1. MgO2 (space group Cmcm, orthorhombic): PBEsol calculated density 3.064 g/cm^3, mean nearest-neighbor separation 1.712 Å, unit-cell edge length a 4.020 Å, lattice constant b 7.350 Å, c-axis lattice parameter 4.131 Å, average distance from the Mg site to its 8 nearest neighbors 2.160 Å [expt.: MgO2 (Pa-3): density = 3.3 g/cm³]
2. BaZn3O4 (space group Cmmm, orthorhombic): r2SCAN calculated density 5.306 g/cm^3, mean nearest-neighbor separation 2.086 Å, unit-cell edge length a 5.696 Å, lattice constant b 11.36 Å, c-axis lattice parameter 3.845 Å, average distance from the Zn site to its 4 nearest neighbors 1.998 Å
3. RbNbO3 (space group R3m, rhombohedral): HSE06 calculated density 5.486 g/cm^3, mean nearest-neighbor separation 2.050 Å, unit-cell edge length a 5.774 Å, c-axis lattice parameter 7.120 Å, average distance from the Rb site to its 12 nearest neighbors 2.897 Å
4. TaMoW6 (space group Cmmm, orthorhombic): r2SCAN calculated density 17.82 g/cm^3, mean nearest-neighbor separation 2.749 Å, unit-cell edge length a 6.360 Å, lattice constant b 8.995 Å, c-axis lattice parameter 4.496 Å, average distance from the Mo site to its 8 nearest neighbors 2.749 Å
5. post-perovskite CaSnO3: r2SCAN calculated density 5.602 g/cm^3, mean nearest-neighbor separation 2.130 Å, unit-cell edge length a 3.131 Å, lattice constant b 10.38 Å, c-axis lattice parameter 7.547 Å, minimum distance from Sn to any other atom 2.053 Å [expt.: CaSnO3 (perovskite type, Pnma): density = 5.572 g/cm³ (X-ray cell volume)]
6. Mg4S2SeTe (space group I-42m, tetragonal): r2SCAN calculated density 2.933 g/cm^3, mean nearest-neighbor separation 2.531 Å, unit-cell edge length a 5.948 Å, c-axis lattice parameter 11.78 Å, average distance from the Mg site to its 4 nearest neighbors 2.571 Å
7. In2Ga2As2PSb (space group Cmm2, orthorhombic): r2SCAN calculated density 5.288 g/cm^3, mean nearest-neighbor separation 2.510 Å, unit-cell edge length a 8.393 Å, lattice constant b 8.401 Å, c-axis lattice parameter 5.983 Å, average bond length from P to its 4 closest atoms 2.507 Å
8. ZnAl2SiO6 (space group R3): r2SCAN calculated density 4.653 g/cm^3, mean nearest-neighbor separation 1.824 Å, unit-cell edge length a 4.793 Å, c-axis lattice parameter 13.10 Å, average distance from the Si site to its 6 nearest neighbors 1.800 Å
9. Ti5HfN6 (space group P-3m1, trigonal): r2SCAN calculated density 7.049 g/cm^3, mean nearest-neighbor separation 2.136 Å, unit-cell edge length a 3.037 Å, c-axis lattice parameter 14.80 Å, average distance from the Hf site to its 6 nearest neighbors 2.206 Å
10. Cs3KAg2As2 (space group Pm): r2SCAN calculated density 4.710 g/cm^3, mean nearest-neighbor separation 3.105 Å, unit-cell edge length a 6.620 Å, lattice constant b 6.330 Å, c-axis lattice parameter 7.056 Å, β angle of the conventional unit cell 106.7 °
11. RuSi (space group Cmcm, orthorhombic): r2SCAN calculated density 7.293 g/cm^3, mean nearest-neighbor separation 2.356 Å, unit-cell edge length a 3.079 Å, lattice constant b 9.209 Å, c-axis lattice parameter 4.148 Å, average distance from the Ru site to its 5 nearest neighbors 2.433 Å [expt.: RuSi (cubic): density = 8.246 g/cm³]
12. PdAuIn2 (space group P4/mmm, tetragonal): r2SCAN calculated density 11.83 g/cm^3, mean nearest-neighbor separation 2.877 Å, unit-cell edge length a 3.377 Å, c-axis lattice parameter 6.561 Å, average distance from the Au site to its 8 nearest neighbors 2.939 Å
13. Sr4GeS5 (space group I4/mmm, tetragonal): r2SCAN calculated density 3.689 g/cm^3, mean nearest-neighbor separation 2.899 Å, unit-cell edge length a 4.207 Å, c-axis lattice parameter 29.69 Å, average distance from the Ge site to its 6 nearest neighbors 2.926 Å
14. RuW2N3 (space group R32, rhombohedral): r2SCAN calculated density 13.96 g/cm^3, mean nearest-neighbor separation 2.149 Å, unit-cell edge length a 4.942 Å, c-axis lattice parameter 17.23 Å, average distance from the Ru site to its 6 nearest neighbors 2.249 Å
15. Mo2SnP (space group Pmn21): r2SCAN calculated density 8.375 g/cm^3, mean nearest-neighbor separation 2.529 Å, unit-cell edge length a 3.262 Å, lattice constant b 6.283 Å, c-axis lattice parameter 6.609 Å, average distance from the Sn site to its 8 nearest neighbors 2.857 Å
16. cubic spinel Zn2GeO4: r2SCAN calculated density 6.148 g/cm^3, mean nearest-neighbor separation 1.872 Å, unit-cell edge length a 8.329 Å, average bond length from Zn to its 6 closest atoms 2.094 Å [expt.: Zn2GeO4 (hexagonal, R-3): density = 4.82 g/cm³]